First-principles data

[PBEsol] TiRuAl5 in P4/mmm: wavenumber of the lowest-lying optical phonon at the Brillouin zone centre (negative if imaginary) = 172.4 cm^-1, phonon-limited basal-plane resistivity at 300 K = 16.31 uOhm cm, phonon-limited electrical resistivity ρ_c at 300 K = 15.46 uOhm cm, electron-phonon mass enhancement parameter λ = 0.304, electron mean free path λ (300 K) = 8.490 nm
[GW (G₀W₀@LDA)] AgAlS₂ in No. 194: calculated lowest direct bandgap = 3.045 eV [experiment: AgAlS2 (chalcopyrite, I-42d): band gap = 3.13 eV]
[HSE06] W₆GeSi₂ in No. 189: calculated energy band gap = 0.00 eV
[PBEsol] černýite (Cu₂CdSnS₄), +1.2% uniaxial strain along [001]: wavenumber of the lowest-lying optical phonon at the Brillouin zone centre (negative if imaginary) = 60.67 cm^-1